crystal  system  functional  remark  result
α-cristobalite SiO2(101) with 4.9 single silanols per nm²  C atom (in C6H16NSi; bonded to 2 H, N and C; one of 2 alike) of the adsorbed product of the step O-H* + SiMe3(NEt2) → O-SiMe2(NEt2)* + CH4, coverage 0.61 per nm²  r2SCAN ΔSCF on r2SCAN+rVV10 geometries  its lab check passed, but had no case like this; the product may have lower forms  carbon 1s ionisation energy referred to the adsorbate-free surface's vacuum level after calibration against a single measured line 291.16 eV
bare RuAl (110) substrate  C atom (bonded to H, 2 C and Co; one of 5 alike) of intact adsorbed CoCp(CO)2, surface coverage 1.00 nm⁻²  PBEsol ΔSCF on r2SCAN+rVV10 geometries  its lab check passed, but had no case like this  carbon 1s electron binding energy below the Fermi level after calibration against a single experimental peak 284.54 eV
clean Mo(110)  C atom (in C12H11Mo; bonded to H and 2 C, and to 2 Mo of the surface) of reacted Mo(C6H6)2 (split into C12H11Mo (on Mo) and H (on Mo)), surface coverage 0.89 nm⁻²  r2SCAN ΔSCF on r2SCAN+rVV10 geometries  its lab check passed, but had no case like this; other products may be lower  carbon 1s electron binding energy below the Fermi level after calibration against a single experimental peak 284.43 eV
Si(100)-(2×1):Cl with Cl–Si–Si–Cl dimers  C atom (in CH3; bonded to 3 H, and to Si of the surface) of reacted AlMe2Cl (split into CH3AlCl2 (with Cl from the slab, with no bond to the surface) and CH3 (on Si)), surface coverage 0.85 nm⁻²  r2SCAN ΔSCF on r2SCAN+rVV10 geometries  its lab check passed, but had no case like this; other products may be lower  carbon 1s ionisation energy referred to the adsorbate-free surface's vacuum level after calibration against a single measured line 289.44 eV
bare Ir(111)  C atom (bonded to 3 H, and to Ir of the surface) of intact adsorbed CH3, coverage 0.98 per nm²  r2SCAN ΔSCF on r2SCAN+rVV10 geometries  -  carbon 1s electron binding energy below the Fermi level after calibration against a single experimental peak 282.53 eV
clean Ta(110)  C atom (in C8H10O2Ru; bonded to 2 H, C and Ru; one of 2 alike) of the adsorbed product of the step Ru(dmbd)(CO)3 → Ru(dmbd)(CO)2* + CO* (dmbd = 2,3-dimethylbutadiene), surface coverage 0.81 nm⁻²  r2SCAN ΔSCF on r2SCAN+rVV10 geometries  its lab check passed, but had no case like this; the product may have lower forms  carbon 1s electron binding energy below the Fermi level after calibration against a single experimental peak 283.61 eV
β-Si3N4(0001) with 6.0 NH2 and 6.0 NH per nm²  C atom (in C4H11NSi; bonded to H, N and C) of the adsorbed product of the step N-SiH2(NEt2)* + H → N-SiH2(NEtCHMe)* + H2 (earlier: SiH2(NEt2)2 binds at N-H and loses NEt2 as HNEt2), coverage 0.67 per nm²  r2SCAN ΔSCF on r2SCAN+rVV10 geometries  its lab check passed, but had no case like this; the product may have lower forms; about the mean of a spin-split line  carbon 1s ionisation energy referred to the adsorbate-free surface's vacuum level after calibration against a single measured line 289.12 eV
OH-terminated amorphous InGaZnO4 (6.9 OH nm⁻²)  C atom (in C10H14InO4; bonded to O and 2 C; one of 4 alike) of the adsorbed product of the step O-H* + In(acac)3 → O-In(acac)2* + Hacac, surface coverage 0.86 nm⁻²  HSE06 ΔSCF on r2SCAN+rVV10 geometries  its lab check passed, but had no case like this; one small patch, and a learned potential made the glass; the surface is metastable, as it has a lower form; the product may have lower forms; less sure, as electrons probably drifted into a level that the hole pulls down  carbon 1s ionisation energy referred to the adsorbate-free surface's vacuum level after calibration against a single measured line 292.27 eV
hydroxylated bixbyite In2O3(111), with 3.4 bridging OH per nm²  C atom (in C9H24HfN3; bonded to 3 H and N; C-N 1.45 Å) of the adsorbed product of the step O-H* + Hf(NEtMe)4 → O-Hf(NEtMe)3* + HNEtMe, coverage 0.56 per nm²  HSE06 ΔSCF on r2SCAN+rVV10 geometries  its lab check passed, but had no case like this; the product may have lower forms  carbon 1s ionisation energy referred to the adsorbate-free surface's vacuum level after calibration against a single measured line 289.50 eV
pristine (001) facet of m-HfO2  C atom (in C2H5O; bonded to 2 H, O and C) of reacted EtOH (split into C2H5O (on Hf) and H (on O)), surface coverage 0.95 nm⁻²  HSE06 ΔSCF on r2SCAN+rVV10 geometries  its lab check passed, but had no case like this; the surface is metastable, as it has a lower form; other products may be lower  carbon 1s ionisation energy referred to the adsorbate-free surface's vacuum level after calibration against a single measured line 291.83 eV
TiSi2(001) (Strukturbericht C54, clean surface)  C atom (bonded to 2 C and N) of intact adsorbed aniline, surface coverage 0.64 nm⁻²  PBEsol ΔSCF on r2SCAN+rVV10 geometries  its lab check passed, but had no case like this; the thin slab distorts; the surface is metastable, as it has a lower form; a bond of the surface opens  carbon 1s electron binding energy below the Fermi level after calibration against a single experimental peak 285.96 eV
bare GaAs (110) substrate  C atom (bonded to 2 H, O and C) of intact adsorbed EtOH, surface coverage 0.74 nm⁻²  PBEsol ΔSCF on r2SCAN+rVV10 geometries  its lab check passed, but had no case like this; less sure, as electrons probably drifted into a level that the hole pulls down  carbon 1s ionisation energy referred to the adsorbate-free surface's vacuum level after calibration against a single measured line 291.85 eV
OH-terminated amorphous Al2O3 (7.2 OH nm⁻²)  C atom (bonded to 2 N, and to Al of the surface) of intact adsorbed 1,3-dimethylimidazol-2-ylidene, surface coverage 0.90 nm⁻²  HSE06 ΔSCF on r2SCAN+rVV10 geometries  one small patch, and a learned potential made the glass; the surface is metastable, as it has a lower form  carbon 1s ionisation energy referred to the adsorbate-free surface's vacuum level after calibration against a single measured line 291.54 eV
clean Ru(0001)  C atom (in C6H18N3Si; bonded to 3 H and N; C-N 1.48 Å; one of 5 alike) of reacted SiH(NMe2)3 (split into C6H18N3Si (on Ru) and H (on Ru)), surface coverage 0.99 nm⁻²  RPBE ΔSCF on r2SCAN+rVV10 geometries  its lab check passed, but had no case like this; other products may be lower  carbon 1s electron binding energy below the Fermi level after calibration against a single experimental peak 285.38 eV
gaseous tris(dimethylamido)(methyl)tin (SnMe(NMe2)3)  C atom (bonded to 3 H and Sn), gas phase, single molecule  r2SCAN ΔSCF on r2SCAN+rVV10 geometries  -  C 1s BE (vs. E_vac, one-point calibration to experiment) 289.92 eV; C 1s binding energy shift relative to C bonded to 4 H in gas-phase CH4 -0.92 eV; initial-state component of the C 1s binding energy shift with respect to C coordinated by 4 H atoms in gaseous CH4 0.62 eV; core-hole screening part of the C 1s CLS relative to C coordinated to 4 H in an isolated CH4 molecule -1.54 eV
bare 4H-SiC(11-20)  surface C atom (bonded to 4 Si; 1.5 Å below the surface's top heavy atom; one of 8 alike)  r2SCAN ΔSCF on r2SCAN+rVV10 geometries  -  C 1s BE (vs. E_vac, one-point calibration to experiment) 287.97 eV; C 1s core-level shift with respect to the substrate line 0.16 eV; initial-state contribution to the C 1s core-level shift relative to the substrate peak 0.14 eV; final-state relaxation term in BE(C 1s) − BE(substrate C 1s) 0.02 eV
pristine CoSi2(111) terminated by a complete Si–Co–Si triple layer  C atom (in C2H6N; bonded to 3 H and N; one of 2 alike) of reacted Sn(NMe2)4 (split into C6H18N3Sn (on Co and Si) and C2H6N (on Si)), surface coverage 0.91 nm⁻²  PBEsol ΔSCF on r2SCAN+rVV10 geometries  its lab check passed, but had no case like this; other products may be lower  carbon 1s electron binding energy below the Fermi level after calibration against a single experimental peak 285.28 eV
gaseous tris(N,N'-diisopropylformamidinato)yttrium (Y(iPr-fmd)3)  C atom (bonded to 3 H and C; one of 12 alike), gas phase, single molecule  PBEsol ΔSCF on r2SCAN+rVV10 geometries  its lab check passed, but lacked some of these elements  C 1s BE (vs. E_vac, one-point calibration to experiment) 289.90 eV; C 1s binding energy shift relative to C bonded to 4 H in gas-phase CH4 -0.94 eV
Ge(100)-(2×1):H with H–Ge–Ge–H dimers  C atom (in C9H24HfN3; bonded to 3 H and C; one of 3 alike) of the adsorbed product of the step Ge-H* + Hf(NEtMe)4 → Ge-Hf(NEtMe)3* + HNEtMe, surface coverage 0.78 nm⁻²  HSE06 ΔSCF on r2SCAN+rVV10 geometries  its lab check passed, but had no case like this; the product may have lower forms  carbon 1s ionisation energy referred to the adsorbate-free surface's vacuum level after calibration against a single measured line 289.94 eV
hydroxylated wurtzite ZnO(0001), with 5.6 bridging OH per nm²  C atom (in C2H3O2; bonded to 3 H and C) of reacted acetic acid (split into C2H3O2 (on Zn) and H (on O)), coverage 0.92 per nm²  PBEsol ΔSCF on r2SCAN+rVV10 geometries  the slab has an unscreened polarization field; the slab's own field lowers the top's lines by roughly 0.2 eV against the substrate's; other products may be lower  carbon 1s ionisation energy referred to the adsorbate-free surface's vacuum level after calibration against a single measured line 289.00 eV
gaseous di-sec-butylamine (HNsBu2)  C atom (bonded to H, N and 2 C; one of 2 alike), gas phase, single molecule  PBEsol ΔSCF on r2SCAN+rVV10 geometries  -  C 1s BE (vs. E_vac, one-point calibration to experiment) 291.06 eV; C 1s binding energy shift relative to C bonded to 4 H in gas-phase CH4 0.23 eV
clean Cu(111)  C atom (bonded to 3 H and N; one of 4 alike) of intact adsorbed SiMe2(NMe2)2, surface coverage 1.14 nm⁻²  PBEsol ΔSCF on r2SCAN+rVV10 geometries  its lab check passed, but had no case like this; the hole is probably overscreened in this small cell  carbon 1s electron binding energy below the Fermi level after calibration against a single experimental peak 285.77 eV